## InGa₃PSb₃ (Amm2)
r²SCAN results
lowest optical phonon frequency at Γ (imaginary shown as negative): 31.18 1/cm
average lattice thermal conductivity at 300 K: 8.771 W/m-K
average lattice thermal conductivity of the isotopically pure crystal at 300 K: 8.863 W/m-K

## LaRu₂B₂ (Fddd)
PBEsol results
lowest optical phonon frequency at Γ (imaginary shown as negative): 78.43 1/cm
e-ph coupling constant: 0.457
electron mean free path at 300 K: 4.140 nm

## Ni₅Au (P4/mmm)
BEEF-vdW results
lowest optical phonon frequency at Γ (imaginary shown as negative): 70.78 1/cm

## MgCdSTe (P3m1), +1% strain applied along the [0001] axis
HSEsol results
lowest optical phonon frequency at Γ (imaginary shown as negative): 40.81 1/cm

## ZrC (P6/mmm), on the lattice of ZrO
SevenNet-0 (machine-learned potential) results
lowest optical phonon frequency at Γ (imaginary shown as negative): -298.1 1/cm

## ordered TiS₁.₂₅Te₀.₇₅ (P3m1), -1.2% strain applied along the [112̄0] axis
r²SCAN+D3(BJ) results
lowest optical phonon frequency at Γ (imaginary shown as negative): 15.92 1/cm

## CaC2-type barium dioxide, (110)-plane biaxial strain: -4.5%
r²SCAN results
lowest optical phonon frequency at Γ (imaginary shown as negative): 111.4 1/cm

## LiLa₂CuO₂S₂ (P4̄m2), (100)-plane biaxial strain: +1.6%
PBEsol results
lowest optical phonon frequency at Γ (imaginary shown as negative): 64.14 1/cm
direction-averaged optical dielectric constant: 6.505
orientationally averaged refractive index in the long-wavelength limit: 2.550

## Sb₂Ga₂PAs₃ (Pmm2)
PBEsol results
lowest optical phonon frequency at Γ (imaginary shown as negative): -68.90 1/cm

## BeCd₂STe₂ (P6₃mc)
r²SCAN results
lowest optical phonon frequency at Γ (imaginary shown as negative): 18.10 1/cm
average lattice thermal conductivity at 300 K: 3.613 W/m-K
κ_lat ⊥ c at 300 K: 4.239 W/m-K
average lattice thermal conductivity of the isotopically pure crystal at 300 K: 3.692 W/m-K

## LiPtGa (P63/mmc), on the lattice of ZrPtGa
HSE06 results
lowest optical phonon frequency at Γ (imaginary shown as negative): -81.23 1/cm

## CaAg₂InS₄ (I4̄2m)
HSE06 results
lowest optical phonon frequency at Γ (imaginary shown as negative): 52.71 1/cm

## inverse Heusler Fe₂NiGa
HSE06 results
remark: doubtful: the run may have ended in a false, metastable or unconverged electronic or spin state
lowest optical phonon frequency at Γ (imaginary shown as negative): -323.2 1/cm

## MgYZnGa (F-43m), on the lattice of MgYAuGa
r²SCAN results
lowest optical phonon frequency at Γ (imaginary shown as negative): 119.5 1/cm
e-ph coupling constant: 0.296
electron mean free path at 300 K: 12.71 nm

## Ge₂AlTaO₆ (R3̄m)
MACE-MPA-0 (machine-learned potential) results
lowest optical phonon frequency at Γ (imaginary shown as negative): -33.88 1/cm

## Mn₃MoRu₂ (P4/mmm)
r²SCAN results
remark: doubtful
lowest optical phonon frequency at Γ (imaginary shown as negative): 119.5 1/cm

## Gd2BiO2 (I4/mmm), -2% biaxial strain in the (001) plane
r²SCAN results
lowest optical phonon frequency at Γ (imaginary shown as negative): 59.72 1/cm

## Nb₅Hf (C2/m), -1% strain applied along the [100] axis
PET-OMat-S (machine-learned potential) results
lowest optical phonon frequency at Γ (imaginary shown as negative): 93.76 1/cm

## N2O (Pnma)
rVV10 results
lowest optical phonon frequency at Γ (imaginary shown as negative): 27.90 1/cm

## lanthanum oxide bromide (P4/nmm)
PBEsol results
lowest optical phonon frequency at Γ (imaginary shown as negative): 92.29 1/cm

## HfPd3 (Pm-3m)
r²SCAN results
lowest optical phonon frequency at Γ (imaginary shown as negative): 109.6 1/cm
e-ph coupling constant: 0.066
electron mean free path at 300 K: 46.91 nm

## ZrMn2As2 (I4/mmm)
r²SCAN results
lowest optical phonon frequency at Γ (imaginary shown as negative): 108.8 1/cm

## KRbTl₂O₂ (Cm)
MACE-MPA-0 (machine-learned potential) results
lowest optical phonon frequency at Γ (imaginary shown as negative): 40.70 1/cm

## WV2C2 (R-3m)
SevenNet-0 (machine-learned potential) results
lowest optical phonon frequency at Γ (imaginary shown as negative): 104.9 1/cm

## In₄GaP₃As₂ (R3m)
GFN1-xTB (tight binding) results
lowest optical phonon frequency at Γ (imaginary shown as negative): 23.52 1/cm

## La2Sc3In2N7 (R3m)
PBEsol results
lowest optical phonon frequency at Γ (imaginary shown as negative): 43.64 1/cm

## LaYInCd (F4̄3m)
rev-vdW-DF2 results
lowest optical phonon frequency at Γ (imaginary shown as negative): 84.99 1/cm

## CsPbInCl6 (P312), -2.4% uniaxial strain along [11-20], other dimensions held
PBEsol results
lowest optical phonon frequency at Γ (imaginary shown as negative): -25.88 1/cm

## VNbC₂ (P6̄m2), same cell size and shape as TaNbC₂
HISS results
lowest optical phonon frequency at Γ (imaginary shown as negative): 237.7 1/cm

## AuInSb₂ (Pmm2)
HSE06 results
remark: doubtful: it relaxed to a cell whose proportions differ from the given one's by over 8%
lowest optical phonon frequency at Γ (imaginary shown as negative): -86.41 1/cm

## Ti₃ZnC (Pm3̄m)
r²SCAN results
lowest optical phonon frequency at Γ (imaginary shown as negative): 163.4 1/cm

## NiPdAu₂Sb₈ (I4/mmm)
HSE06 results
lowest optical phonon frequency at Γ (imaginary shown as negative): 52.60 1/cm